* amorphous InGaZnO4 (cooled at 3 K/ps), interstitial H (charge 0; as H on metal; nearest metals Zn at 1.8 Å, Zn at 2.1 Å, In at 2.6 Å, Zn at 2.8 Å and In at 3.1 Å): HSE06 on r²SCAN geometries (remark: not checked against measurements; a learned potential made the glass; the structure isn't a minimum in HSE06; this form is never the stable one in HSE06) standard deviation of the whole ESR pattern from In, Ga and H hyperfine splittings 21.6 mT, standard deviation of the whole ESR pattern from In, Ga and H hyperfine splittings (without the nucleus that adds most) 8.5 mT, participation ratio of the spin (as a share of a cell of about 170 atoms) 0.029